H2(ads) on O-precovered Ru(10-15) with an O areal density of 8.9 × 10^14 cm⁻², supercell area of 1.35 nm²
functional: rev-vdW-DF2
remark: this method missed its lab check on clean surfaces; the search may have missed a lower arrangement of the layer
adsorption energy E_ads (negative = bound): -0.21 eV

bimolecular gas-phase exchange TiF4 + SiCl4 → TiClF3 + SiCl3F
functional: ωB97X-D3(BJ)
d(Ti–Cl) of the new bond in the first product: 2.17 Å
Mayer bond order between the newly bonded Ti and Cl atoms in the first product: 1.12
Hirshfeld charge of Ti in the first product: 0.74 e
distance between the newly bonded Si and F atoms in the second product: 1.58 Å
Mayer bond order of the new Si-F bond in the second product: 1.18
q_Hirshfeld(Si) in product 2: 0.42 e

alpha-AlF3 (01-12), 6-fold coordinated site, ligand transfer F* + Zn(CH3)2 → CH3* + ZnF(CH3), which hands CH3 to a top Al atom (originally bonded to 6 F), 1.92 nm² supercell
functional: rev-vdW-DF2//r²SCAN+rVV10
remark: not checked against measurements
E_ads before reaction (negative = bound): -0.86 eV
ΔE_rxn (separated reactants → separated products): 0.88 eV
reaction energy from the separated reactants to the adsorbed products, before desorption: 0.83 eV
E_des of the gaseous product: 0.05 eV

removal of one neutral bromine atom from TiClBr⁺ in vacuum to leave TiCl⁺
functional: ωB97M-V//ωB97X-D3(BJ)
remark: not checked against measurements
fragmentation energy at 0 K: 3.08 eV

non-crystalline In-Zn oxide of metal composition In:Zn = 1:1, In atom (bonded to 6 O; 3.77 Å from the defect) at interstitial H (charge -1; as H on metal; nearest metals Zn at 1.7 Å, In at 1.8 Å, In at 3.1 Å, Zn at 3.1 Å and In at 3.3 Å)
functional: LAK on r²SCAN geometries
remark: such values missed their lab check, which had only other elements; a learned potential made the glass; usually not the lowest form at this charge; includes a lasting rearrangement of the glass
¹¹⁵In NQCC (C_Q): 132 MHz

InGaZnO4 [P2/m], complex formed by H at an interstitial site and a vacant O site, Ga and Zn ordered in rows, charge +1, Cs symmetry, local vibrational mode: the highest of 3, mainly a stretch of Ga-H
functional: DFT (r2SCAN)
harmonic frequency shift on replacing the defect's hydrogen with deuterium: -326.0 cm^-1
ratio of harmonic wavenumbers before and after replacing the H atom in the defect with deuterium: 1.385

Si0.5Ge0.5(100) surface with OH bound to the Si atom and H to the Ge atom of each dimer, on alternating sides of the row, O atom (in CO2; bonded to C; accepting an H bond from O) of reacted CO2 (inserted into a surface Ge-Si bond), θ = 0.82 nm⁻²
functional: PBEsol ΔSCF on r²SCAN+rVV10 geometries
remark: one random arrangement of the alloy; other products may be lower; less sure, as electrons probably drifted into a level that the hole pulls down
E_B(O 1s) (adsorbate-free surface E_vac = 0, calibrated to one experimental line): 535.93 eV

additional aluminum atom in the amorphous La2Si2O7 matrix, net charge +1, mean of the cells
functional: DFT (r2SCAN)
remark: a learned potential made the glass; a saddle is unconfirmed
Q_Bader(Al) at the saddle point of the migration path: 1.86 e
net spin moment at the transition state of migration: 0 μ_B
nearest-neighbor distance of Al at the transition state of migration: 1.85 Å
network deformation energy of the glass in the activated state of the diffusion hop: 7.37 eV

the reaction SiBrI3* → SiI3* + Br* on Si-terminated tetragonal MoSi2(112)
functional: rev-vdW-DF2
remark: this method missed its lab check
energy barrier for the surface reaction from the adsorbed initial state: 0.21 eV
transition-state energy referenced to the vapour-phase reactant: -0.63 eV

aqueous-phase acidic hydrolysis of the silicon–nitrogen bond by H3O⁺ in silicon nitride modeled as the Si(NH2)(OH)2-NHSiH3 cluster, with 3 extra explicit water molecules and 1 M etchant, via an associative route
functional: B3LYP-D4/C-PCM
remark: this method missed its lab check; ωB97M-V's Si-N barriers are far below those from measured etch rates
rise in G at 25 °C evaluated between the same two points as the ωB97M-V barrier: 37.9 kJ/mol

Si-I, Fe on a lattice site, charge -1, spin 5/2, about Td symmetry, nucleus: Si with 4 Si at 2.35 to 2.36 Å, 7.7 Å from the atom with the most spin, mean of 12 alike
functional: hybrid DFT (HSE06)
remark: the isotropic part lacks core polarization
isotropic hyperfine interaction with the ²⁹Si nucleus: -0.97 MHz
anisotropic part b of the silicon-29 hyperfine interaction (where A∥ = a + 2b): -0.20 MHz

monoclinic HfO2 [P2_1/c], complex formed by a Si-on-Hf substitution and a Si-on-Hf substitution, charge 0, C1 symmetry, atom: the defect's Si with the shorter distance to its nearest O, with 4 O as neighbours
functional: DFT (r2SCAN)
Einstein frequency along the stiffest axis (all other atoms fixed): 628 cm^-1
Einstein-oscillator wavenumber ν̃_E for one atom vibrating along its second-stiffest axis in an otherwise rigid lattice: 616 cm^-1
Einstein wavenumber along the softest principal axis (all other atoms fixed): 509 cm^-1